Calculated properties

1. zinc telluride (P6₄22), Se dopant on a Te site, 1/12 substitution: HSE calculated widest DOS gap near the Fermi level EF 1.278 eV, calculated energy gap between occupied and unoccupied states 1.278 eV; vs expt.: undoped ZnTe (zinc blende, F-43m): band gap = 2.25 eV
2. iridium (0001) (P6₃/mmc), slab thickness = 4.4 Å: r²SCAN mean nearest-neighbour (NN) spacing 2.641 angstrom, film thickness measured between the outermost atomic centers 2.123 angstrom, minimum distance between any two atoms 2.641 angstrom
3. cobalt distannide (101) (I4/mcm), slab thickness = 6.1 Å: vdW-DF-C09 density of states within about 0.2 eV of the Fermi energy 0.764 states/eV per atom
4. OsTlCl6 (R-3m): LMBJ largest local magnetic moment (spin contribution) 2.268 μB
5. MgPd3Cu2 (P-3m1), (10-10) surface, 14.7 Å film: PET-MAD-S 1.6 (machine-learned potential) γ_surf 1.71 J m⁻²
6. Mn₃Al₅ intermetallic (P4/mmm): GGA-PBEsol unit-cell parameter a 2.992 angstrom, c lattice constant 11.47 angstrom, D_calc 4.848 g/cc, mean nearest-neighbour (NN) spacing 2.496 angstrom, mean separation ⟨d⟩ between manganese and its 8 closest neighbors 2.509 angstrom
7. YIr₃Al₂ intermetallic (P6/mmm): GGA-PBEsol bulk modulus 191 GPa
8. WPd₃ intermetallic (Fmmm): HSE03 density of states within about 0.4 eV of the Fermi energy 0.502 states/eV per atom
9. Co₂Ga₃ intermetallic (P3̄m1): HSE density of states within about 0.4 eV of the Fermi energy 0.557 states/eV per atom, G_Hill 68.97 GPa, Hill-averaged Young's modulus 180.7 GPa, elastic stiffness c11 259.2 GPa, elastic stiffness c12 116.6 GPa, elastic stiffness c13 86.49 GPa
10. Mg5VO6 (C2/m), (010) surface, 9.0 Å film: mBEEF largest local magnetic moment (spin contribution) 2.308 μB
11. Au₃Ag₃Ga intermetallic (P6₃/m): PET-OMat-S (machine-learned potential) (remark: without LO-TO splitting) highest Γ-point phonon frequency 149 cm^-1
12. diindium tritelluride (P1), Zn dopant on an In site (4-fold site), 1/14 substitution: rVV10 (remark: doubtful) substitution energy 0.22 eV
13. indium aluminum phosphide (In₂Al₃P₅) (R3m), (112̄0) face, slab thickness = 4.0 Å: PBEsol+D3(BJ) CBM depth below vacuum 3.82 eV
14. sodium yttrium silver iodide (Na₂YAgI₆) (R3), neutral Na vacancy (site 1 of 2), 30-atom host supercell: GGA-PBEsol (remark: doubtful: the moment doesn't fit the electron count, so bands are partly filled on this k-mesh) total spin moment ms of the cell 0.674 μB, largest local magnetic moment (spin contribution) 0.130 μB
15. Rh₅Sn intermetallic (C2/m): r²SCAN minimum distance between any two atoms 2.660 angstrom
16. GeSb4Se4 (P-3m1): r²SCAN+rVV10 unit-cell parameter a 4.075 angstrom, c lattice constant 16.97 angstrom
17. magnesium titanium tin carbide (MgTi₄SnC₂) (P6̄m2), Sb dopant on a Sn site, 1/4 substitution: HSE density of states within about 0.4 eV of the Fermi energy 0.360 states/eV per atom
18. zirconium niobium nitride (Zr₃NbN₃) (Cmcm): WC density of states within about 0.4 eV of the Fermi energy 0.471 states/eV per atom
19. arsenic(III) telluride (P1̄), Br dopant on a Te site (6-fold site), 1/21 substitution: HSE06+D3(BJ) calculated widest DOS gap near the Fermi level EF 0.269 eV, calculated energy gap between occupied and unoccupied states 0.000 eV; vs expt.: undoped As2Te3 (amorphous): optical gap = 0.82 eV (298 K, Tauc extrapolation, quadratic law, optical absorption)
20. CaSn3S4 (Cmmm), P substituting for S (next to 2 Ca and 4 Sn), 1 in 16: SOGGA11 (remark: doubtful: it includes the strain energy of another functional's geometry) substitution energy 1.23 eV
21. indium gallium fluoride (InGaF₆) (R3̄), (112̄0) face, slab thickness = 7.8 Å: DFT-LDA (remark: doubtful: it includes the strain energy of another functional's geometry) γ_surf 0.91 J m⁻²
22. Co2CuAgAl4 (C222): MACE-MPA-0 (machine-learned potential) bulk modulus 147 GPa
23. Ta₂Co intermetallic (I4/mcm), Hf dopant on a Ta site, 1/16 substitution: optB86b-vdW (remark: doubtful: it includes the strain energy of another functional's geometry) substitution energy 0.05 eV
24. calcium cobalt gallium germanide (Ca₂Co₄Ga₅Ge) (P1), long dopant–dopant distance: HSE (remark: doubtful: it includes the strain energy of another functional's geometry) defect pairing energy (negative when pairing is favourable) -0.099 eV
25. Sc₃Ru₂IrAl₃ intermetallic (P6̄2m), (101̄0) face, slab thickness = 5.9 Å: GGA-PBEsol work function Φ 3.77 eV
26. titanium copper germanide (TiCu₂Ge) (P4/mmm), neutral C at an interstitial site, 32-atom supercell, referenced to the pure elements: r²SCAN+D3(BJ)-ATM E_f 0.24 eV
27. IrRhAl₄ intermetallic, (010) surface slab, about 7 Å thick, orientation given in the ordered crystal's axes, with nickel in place of the outermost aluminum: HISS calculated energy band gap 0.00 eV
28. chromium monosilicide (110) (P4/nmm), slab thickness = 10.6 Å: HISS (remark: doubtful: it includes the strain energy of another functional's geometry) γ_surf 2.32 J m⁻²
29. La₂AgGa₂ intermetallic (C2/m), neutral La vacancy (11-fold site), 30-atom supercell, referenced to the pure elements: r²SCAN E_f 3.14 eV
30. strontium copper nickel phosphide (SrCuNiP₂) (I4̄m2), Zn dopant on a Ni site, 1/5 substitution: MACE-MPA-0 (machine-learned potential) substitution energy 0.59 eV
31. vanadium hafnium tantalum carbide (VHfTaC₃) (I4mm): r²SCAN+rVV10 density of states within about 0.2 eV of the Fermi energy 0.468 states/eV per atom
32. MgGePAs (I212121): PET-MAD-S 1.6 (machine-learned potential) bulk modulus 61 GPa